Crystal  Symmetry  System  Theory  Remark  Result  measured
hexagonal IrAl3 intermetallic  No. 194  substitutional platinum on the iridium site, with 25% platinum  hybrid DFT (HSE06)  -  density of states N(E) averaged over approximately E_F ± 0.4 eV 0.137 states/eV per atom  -
orthorhombic Al3As5BGa  No. 44  (010) slab, d_slab = 7.7 Å  DFT (r2SCAN)  -  surface energy 0.8 J m⁻²  -
Sn4PSe3  I4/mmm  (100) surface, 11.6 Å film  HISS  -  theoretical bandgap energy 0.0 eV  -
GaAl7N7As  Pm  In substituting for Al (site 1 of 7), 1 in 14  WC  doubtful: it includes the strain energy of another functional's geometry  ΔE_sub 2.6 eV  -
monoclinic Ti5O2 (titanium oxide)  No. 15  -  DFT (r2SCAN)  -  cell volume per atom 13 A^3/atom  -
monoclinic CuIn3 intermetallic  No. 11  -  DFT (PBEsol)  -  density of states N(E) averaged over approximately E_F ± 0.2 eV 0.377 states/eV per atom  -
tetragonal SrHfPd2 intermetallic  No. 123  (110) slab, d_slab = 4.8 Å  DFT (r2SCAN)  -  mean nearest-neighbor separation 2.742 Å; slab thickness d between the centres of the outermost atoms 2.996 Å; shortest nearest-neighbor distance 2.543 Å  -
rhombohedral Na2Li2CaBi2 intermetallic  No. 166  (11-20) slab, d_slab = 12.3 Å  hybrid DFT (HSE06)  -  surface energy 0.5 J m⁻²  -
scheelite lutetium orthovanadate  -  substitutional gadolinium on the lutetium site, 1 out of 4  hybrid DFT (HSE06)  -  theoretical largest eigenvalue gap in the neighborhood of the Fermi level 4.211 eV; theoretical electronic gap between occupied and empty levels 4.211 eV; net spin magnetisation per cell 7 Bohr magnetons; largest local magnetic moment (spin contribution) 6.843 Bohr magnetons  undoped LuVO4 (I41/amd): band gap = 3.8 eV (single crystal)
cubic CaYAgAl intermetallic  No. 216  (110) slab, d_slab = 12.8 Å  DFT (LDA)  -  vacuum work function 3.6 eV  -
L12 Pt3Sn  No. 221  substitutional ruthenium on the tin site, 1 out of 8  PBEsol+DMFT  -  largest long-lived d-shell local moment in the paramagnetic state 1.920 Bohr magnetons; maximum equal-time d-shell moment 2.292 Bohr magnetons  -
cubic TiV2Ru intermetallic  No. 216  neutral titanium-site vacancy, 32-atom simulation cell  hybrid DFT (HSE06)  -  density of states N(E) averaged over approximately E_F ± 0.4 eV 0.895 states/eV per atom  -